Computed values

- melt-quenched amorphous InGaZnO4 (quench rate 270 K/ps), O atom (bonded to 3 In and 1 Zn; 3.68 Å from the defect) at interstitial H (charge -1; as a hydroxyl; nearest metals Ga at 2.2 Å, In at 2.6 Å, In at 2.6 Å, Zn at 2.9 Å and In at 3.4 Å): r²SCAN (remark: such values missed their lab check; a learned potential made the glass; it may ionize in a larger cell; metals trap two of the electrons, and in HSE06 such forms are almost never as stable as charge +1; the sign means little, as η is near 1) C_Q(¹⁷O) -2.32 MHz, quadrupolar asymmetry parameter η_Q 0.95